DFT results

[MACE-MPA-0 (machine-learned potential)] MgLaYAl (F-43m), Ce_La, 1 out of 8: substitution energy = 0.33 eV
[N12] Chevrel phase CaMo6Se8, P_Se (next to 1 Ca and 3 Mo), 1 out of 16: substitution energy = 1.07 eV
[r²SCAN] Sr2Au2Sb (Immm): energy of formation = -0.88 eV/atom
[r²SCAN+D3(BJ)] PdBr3 (C2/m): volume = 26.5 Å³/atom
[PBEsol] Ba2Sr2Cu (P4/mmm), neutral V_Ba (12-fold site), supercell of 30 atoms: density of states within about 0.4 eV of the Fermi level = 1.096 states/eV per atom
[MACE-MPA-0 (machine-learned potential)] BTO (BaTiO3) (C2/m), neutral H_i, 30-atom cell, chemical potentials of the pure elements: defect formation energy = -0.18 eV
[PBEsol] La2Ni3MnGe4 (P-4m2): density of states within about 0.4 eV of the Fermi level = 0.627 states/eV per atom, spin polarisation near the Fermi level = 4.78 %, largest spin moment on one atom = 2.853 μB
[r²SCAN] NaSrRu2O6 (Pmc21), neutral V_Sr, supercell of 40 atoms: largest spin moment on one atom = 1.453 μB
[r²SCAN] HfNi2Si2 (I4/mmm), Cu_Ni, 25% Cu-doped: lattice constant a = 3.717 Å, lattice constant c = 9.767 Å, mean distance from the doped site to its 4 nearest neighbours = 2.295 Å, change in volume per atom = 1.118 %
[PBEsol] Pb2CdSeTe2 (C2/m), neutral Cd vacancy (next to 6 Te), 36-atom cell, from the pure elements: defect formation energy = 1.40 eV
[LDA] sphalerite (zinc sulphide), Rh_Zn, 6.25% Rh-doped: net spin moment of the cell = 3 μB, largest spin moment on one atom = 1.729 μB
[HISS] Ti4W (P21/m), (010) surface, 6.9 Å film: density of states within about 0.2 eV of the Fermi level = 0.774 states/eV per atom
[SG4] La2RuSi (R3m) (remark: doubtful: the average over energy may be far from the value at the Fermi level itself, and can even change the other way): density of states within about 0.4 eV of the Fermi level = 1.095 states/eV per atom
[r²SCAN] ScVB4, (11-20) film, about 8 Å thick, with Lu for the outermost Sc: work function = 4.21 eV
[HSE12s] SrMgGaGe2 (I-4m2), (100) surface, 8.6 Å slab: calculated band gap = 0.00 eV
[HSE06] BaAgBi (P-6m2) (remark: doubtful: it includes the strain energy of another functional's geometry): energy of formation = -0.76 eV/atom
[HSE06] CaZnIn4, slab cut parallel to the (110) plane, ca. 13 Å thick, in the ordered crystal's own setting, outermost Ca sites occupied by Mg: work function = 4.01 eV
[AM05] Sc4FeCo3 (I4/mmm): density of states within about 0.4 eV of the Fermi level = 0.885 states/eV per atom
[HISS] GaAl2N2As (P3m1), neutral V_As (site 1 of 2), supercell of 48 atoms: density of states within about 0.4 eV of the Fermi level = 0.097 states/eV per atom
[optPBE-vdW] ordered W0.2Mo0.8N (P-6m2), P_N (site 3 of 3), 1 out of 20: density of states within about 0.4 eV of the Fermi level = 0.549 states/eV per atom
[r²SCAN] ordered In0.25Al0.75N (R3m), (11-20) surface, 8.0 Å slab: calculated band gap = 1.58 eV
[r²SCAN] MgGa2Se2Te2 (C2): volume = 29.1 Å³/atom
[r²SCAN] HfWSi (Pnma), (100) surface, 13.8 Å slab: surface energy = 3.34 J/m2
[r²SCAN] ZrIrCuAl (F-43m), (110) surface, 8.9 Å slab: density of states within about 0.2 eV of the Fermi level = 0.560 states/eV per atom
[PBEsol] Hf2ZrC2N (P3m1), (11-20) surface, 8.1 Å film: work function = 3.41 eV
[r²SCAN+SOC] Ca2RhIn3 (R-3m), neutral In_Rh, supercell of 24 atoms: density of states within about 0.4 eV of the Fermi level = 0.449 states/eV per atom
[PBEsol] YPt2GaGe (P4/nmm), (100) surface, 8.3 Å slab (remark: doubtful): density of states within about 0.2 eV of the Fermi level = 0.475 states/eV per atom
[LDA] Zn3SbI3 (Pm), neutral Zn interstitial, 28-atom cell, from the pure elements (remark: doubtful: it includes the strain energy of another functional's geometry): defect formation energy = 1.50 eV
[r²SCAN] YIrO4 (P21/c), (001) surface, 10.8 Å slab: mean distance to the nearest neighbour = 1.976 Å, distance between the film's outermost nuclei = 9.953 Å, shortest distance between two atoms = 1.838 Å
[LAK] MnCoFe2Pd6Ni6 (I4mm): density of states within about 0.4 eV of the Fermi level = 0.626 states/eV per atom, spin polarisation near the Fermi level = -56.99 %, largest spin moment on one atom = 3.882 μB
[r²SCAN] Ga3NAsSb (Imm2), (100) surface, 3.7 Å film: calculated band gap = 0.00 eV
[r²SCAN] Li2FeBr4 (Cmmm), neutral V_Li, supercell of 28 atoms: mean outward shift of the defect site's first shell of neighbours = 0.038 Å, largest shift of a host atom = 0.109 Å